Calculated properties

| formula | symmetry | case | theory | remark | formation enthalpy [eV] |
|---|---|---|---|---|---|
| Au5GeZn4 | P4/mmm, #123 | point defect V_Au^0 (site 1 of 3), 40-atom cell, from the pure elements | r²SCAN | - | 0.44 |
| monoclinic double perovskite CoO6Sr2W | - | point defect V_Co^0, 40-atom cell, from the pure elements | PBEsol | doubtful | 1.41 |
| Mg3Pd2PtZn3 | P-62m, #189 | point defect V_Mg^0, 27-atom cell, from the pure elements | r²SCAN | doubtful | 1.29 |
| InSbTe2 | P4/mmm, #123 | point defect Sb_In^0, 32-atom cell, from the pure elements | HSE06 | doubtful: it includes the strain energy of another functional's geometry | 0.92 |
| V6Mo5Ir | Immm | neutral Mo-on-V antisite (8-fold site), 24-atom cell, from the pure elements | PBEsol | - | 0.38 |
| Ba7Bi3O2 | I4/mmm, #139 | point defect V_Bi^0 (12-fold site), 24-atom cell, from the pure elements | r²SCAN | - | 4.44 |
| AuSnSb | P3m1 | neutral Au vacancy, 27-atom cell, from the pure elements | PET-OMat-S (machine-learned potential) | doubtful: the cell, or its vacuum, may be too small for this result | 0.78 |
| I5InPb2 | Fmmm, #69 | point defect V_Pb^0, 32-atom cell, from the pure elements | HSE06 | doubtful: it includes the strain energy of another functional's geometry | 3.22 |
| IrRh4Sb3Sr2 | P-4m2, #115 | point defect Ir_Sb^0 (4-fold site), 30-atom cell, from the pure elements | PBEsol | - | 2.31 |
| Mg3ZnGa4 | P-1 | neutral Ga-on-Mg antisite (12-fold site), 32-atom cell, from the pure elements | PET-MAD-S 1.6 (machine-learned potential) | - | 0.11 |
| Fe2ZnGa | P4/mmm | neutral Zn vacancy, 32-atom cell, from the pure elements | r²SCAN | - | 1.22 |
| O6RbScSe2 | P6_3mc, #186 | point defect V_O^0 (3-fold site), 40-atom cell, from the pure elements | r2SCAN+rVV10 | doubtful: it includes the strain energy of another functional's geometry | 3.14 |
| Cu5SnAs | P4/mmm | neutral As vacancy, 28-atom cell, from the pure elements | PBEsol | - | 1.51 |
| AlPtSr2 | R3m, #160 | point defect Sr_i^0, 28-atom cell, from the pure elements | r²SCAN | - | 1.83 |
| HfZr3N2 | P-3m1 | neutral Zr-on-Hf antisite, 36-atom cell, from the pure elements | PET-OMAD-S (machine-learned potential) | - | -0.02 |
| C2Hf2N3Zr3 | Cm, #8 | point defect V_N^0 (site 3 of 3), 30-atom cell, from the pure elements | PET-OMat-S (machine-learned potential) | - | 3.18 |
| Co2LaY | Amm2, #38 | point defect Co_i^0, 28-atom cell, from the pure elements | HSE06 | doubtful: it includes the strain energy of another functional's geometry | -4.92 |
| CePtIn | P-62m | neutral In-on-Pt antisite (next to 6 Ce and 3 In), 27-atom cell, from the pure elements | PET-OMat-S (machine-learned potential) | - | 2.06 |
| ScIn2AlN4 | Amm2 | neutral In interstitial, 32-atom cell, from the pure elements | SCAN | doubtful: it includes the strain energy of another functional's geometry | 5.36 |
| ScAl2N3 | P3m1 | neutral N vacancy (site 4 of 6), 48-atom cell, from the pure elements | PBEsol | - | 4.71 |
| CoRuSi2Y2 | P-4m2, #115 | point defect V_Y^0, 24-atom cell, from the pure elements | r²SCAN | - | 3.40 |
| Pb3CdSn2S6 | P-1 | neutral Cd-on-Sn antisite, 36-atom cell, from the pure elements | HSE06 | doubtful: it includes the strain energy of another functional's geometry | -0.52 |
| Pt2S2Se4Ta | Cm, #8 | point defect V_S^0 (next to 2 Pt and 1 Ta), 27-atom cell, from the pure elements | optB88-vdW | doubtful: it includes the strain energy of another functional's geometry | 2.26 |
| Cl6LiNa2Tl | R3, #146 | point defect Na_Tl^0, 40-atom cell, from the pure elements | HSE06 | doubtful: it includes the strain energy of another functional's geometry | 1.49 |